Within PBE0-D3(BJ)//ωB97X-D3(BJ), the product complex of the gas-phase ligand exchange MoCl4 + Zn(C2H5)2 → Mo(C2H5)Cl3 + Zn(C2H5)Cl (triplet) (remark: not checked against measurements) is found to have an enthalpy minus the summed enthalpies of the isolated reactants, all at 298 K of -134.5 kJ mol⁻¹.
iPrCpH adsorbed on bare Cu(111) (non-dissociative adsorption, θ = 1.14 nm⁻²) was studied in vdW-DF2 (remark: the same calculation in r2SCAN+rVV10 missed its lab check), where its adsorption energy, negative when adsorption is favourable equals -0.63 eV.
Within r²SCAN-D4//PBE0-D3(BJ), the gas-phase reaction La(OtBu)3 → La(OtBu)2 + OtBu (remark: not checked against measurements) is found to have a bond-breaking enthalpy at 298 K of 432.1 kJ mol⁻¹.
Within transition-state theory on optB88-vdW//r²SCAN+rVV10, the reaction O-H* + Mo(PhEt)2 → O-Mo(PhEt)(PhEt·H)* (Mo(PhEt)2 = bis(ethylbenzene)molybdenum) on amorphous Ta2O5 with 4.7 OH per nm² (1.27 nm² cell, gas at 10 Pa) (remark: r2SCAN+rVV10 missed its lab check on sticking probabilities; a lower path may exist; crowded by its periodic images; one patch of a glass that a learned potential made; the path runs on past a lower product; the slab has a lower form) is found to have a base-10 logarithm of the reverse rate coefficient in s⁻¹ at 250 °C of 6.8.
the bcc Mo(110) / Lu-terminated C15 Al2Lu(111) junction (from bottom to top, 14:4 cell coincidence, strain no more than 2.9%, close-packed rows aligned) was studied in DFT-PBEsol (remark: the same calculation in r2SCAN missed its lab check; an idealized interface), where its work of adhesion of Al2Lu on Mo equals 3.14 J m-2.
An O atom (bonded to 2 Ga; to 3 Ga without the defect; 1.43 Å from the defect) at interstitial H (charge -1; as a hydroxyl; nearest metals Ga at 2.5 Å, Ga at 2.6 Å, Ga at 2.6 Å, Ga at 2.7 Å and Ga at 3.0 Å) in amorphous Ga2O3 (a-Ga2O3) was studied in HSE06 on r²SCAN geometries (remark: such values missed their lab check; a learned potential made the glass; metals trap two of the electrons, and in HSE06 such forms are almost never as stable as charge +1), where its ¹⁷O QCC (C_Q) equals -5.81 MHz.
Al_5 on clean β-Si3N4(0001) (best structure from the search, no reaction with the substrate) was studied in r²SCAN+rVV10 (remark: this method missed its lab check; the program warned about an electronic state; the surface is metastable, as it has a lower form), where its per-atom dissociation energy of the supported cluster into isolated adatoms equals -0.68 eV and its ΔE for detaching one adatom to infinite separation on the surface equals -0.72 eV.
the loss of one H atom from adsorbed CH2NH to the Mo(111) surface, leaving CH2N* and H* was studied in harmonic transition-state theory on RPBE//rev-vdW-DF2, where its log10 kf(200 °C) in s⁻¹ equals 2.9, its log10 kf(300 °C) in s⁻¹ equals 4.7, its log10 kf(400 °C) in s⁻¹ equals 5.9, its log10 of the reverse rate constant in s⁻¹ at 300 °C, per site at unit coverages equals 1.9 and its base-10 logarithm of the reactive sticking coefficient at 300 °C equals 0.0.
Within DFT (LDA), Zn-Nb co-doped wurtzite GaN with 8.33% Zn and 4.17% Nb on the cation sites (stress-free, Ga42Zn4Nb2N48 SQS supercell, one configuration) (remark: not checked against measurements) is found to have a longitudinal acoustic velocity along c (open circuit) of 7.80 km/s.
the Si vacancy on Ni/Si-terminated δ-Ni2Si(001) (most stable termination, unreconstructed) was studied in PBEsol + transition-state theory with r²SCAN vibrations (remark: the same calculation in r2SCAN missed its lab check on pure metals' adatoms; its lowest form is Si vacancy plus Ni vacancy plus Ni adatom; a lower form of the defect may exist; may not be converged with the cell's size; this ideal face wouldn't be stable in equilibrium), where its log10 of the defect diffusion coefficient along [010] in cm²/s at 300 °C equals -9.1.
Within LAK on r²SCAN geometries, a Ga atom (bonded to 4 O; 3.94 Å from the defect) at interstitial H (charge -1; as H on metal; nearest metals In at 1.8 Å, Zn at 2.0 Å, Zn at 2.5 Å, Ga at 3.2 Å and Zn at 3.2 Å) in a-InGaZnO4 model prepared by cooling at 270 K/ps (remark: such values missed their lab check; a learned potential made the glass; usually not the lowest form at this charge; includes a lasting rearrangement of the glass) is found to have a ⁷¹Ga QCC (C_Q) of 18.5 MHz.
CH3OH* → CH3O* + H* on N/Ti-terminated TiN(100) was studied in RPBE//rev-vdW-DF2, where its ETS − EIS, with the adsorbed reactant as initial state equals 0.45 eV and its apparent activation energy relative to the gas-phase reactant equals 0.31 eV.